Calculations on C4HP5 (P21/c, No. 14) with rVV10 yield a bulk modulus of 11 GPa.
Calculations on Nb4CrMoB4 (P4/m) with HSE06 yield a bulk modulus of 284 GPa.
Calculations on LiReO4 (I41cd, No. 110) with GGA-PBEsol yield a bulk modulus of 26 GPa.
With MACE-MPA-0 (machine-learned potential), we obtain for Lu2AsTe (P63/mmc) (on the lattice of Sc2AsTe) a bulk modulus of 113 GPa.
Calculations on half-Heusler ZrPdPb (F-43m, No. 216) with LDA (remark: doubtful: the cell isn't fully relaxed) yield a bulk modulus of 133 GPa.
Calculations on TaPd2Au (R-3m) with GGA-PBEsol yield a bulk modulus of 191 GPa.
With MACE-MPA-0 (machine-learned potential), we obtain for HfTi2Ga4 (Immm, No. 71) a bulk modulus of 123 GPa.
With GGA-PBEsol, we obtain for NiWAs2 (P63/mmc, No. 194) (fixed NiWP2 cell) a bulk modulus of 319 GPa.